Computed values

Compound, Space group, Case, Theory, Result
F6SbTl, "R-3, No. 148", -, DD-RSH-CAM, theoretical min. direct gap 8.443 eV
BrI, Cmcm, -2% biaxial strain in the (001) plane, HSE06+D3, theoretical min. direct gap 2.479 eV; strain energy E_s 0.947 meV per atom; ⟨σ_∥⟩ (tension positive) -0.135 GPa